Computed values

compound & space group & case & functional & remark & formation energy per step-edge period [meV] & step line energy [meV/Å] \\
\hline
Co & Fm-3m & open step along [11-2] on the (111) surface, unreconstructed, one layer high, from the vicinal (243) surface with terraces 7.3 Å wide & LDA on rescaled PBEsol geometries & the same calculation in r2SCAN+rVV10 missed its lab check & 1019 & 242.9 \\
nickel & #225 & close-packed B-type step (triangular microfacet) on the (111) surface, no reconstruction, monolayer-high, from the (331) vicinal surface with 5.0 Å wide terraces & r2SCAN+rVV10 on rescaled PBEsol geometries & this method missed its lab check & 421 & 171.7 \\